First-principles data

Compound	Symmetry	Case	Functional	Result	measured
CsGaSi7Te12	P1	-	GGA-PBEsol	magnetic moment per atom 0.00 μ_B/atom	-
orthorhombic ZnSnO2	Pbca, no. 61	(100) slab	r2SCAN meta-GGA	E_vac − E_VBM 5.65 eV	-
tetragonal Nb4OsGe3	I4/mcm, no. 140	-	r2SCAN meta-GGA	volume 16.1 Å³ per atom	-
NaMn2Te3	P-3m1	-	r2SCAN meta-GGA	formation enthalpy -0.67 eV atom⁻¹	-
rhombohedral Ba4BiZr2SbO12	R3, no. 146	-	r2SCAN meta-GGA	volumetric mass density 6.80 g/cc; energy relative to the most stable decomposition products 14 meV atom⁻¹; atomization energy per atom 5.82 eV atom⁻¹	-
monoclinic MgMoO4 (magnesium molybdate)	P2_1/m, no. 11	-	r2SCAN+U	formation enthalpy -2.39 eV atom⁻¹	MgMoO4 (C2/m): formation enthalpy -329.9 kcal/mol (298 K)
K3CoO4	Fmm2	-	r2SCAN+U	bulk modulus B 34 GPa	-
trigonal HfTa11C6	P31m, no. 157	-	r2SCAN meta-GGA	bulk modulus B 263 GPa	-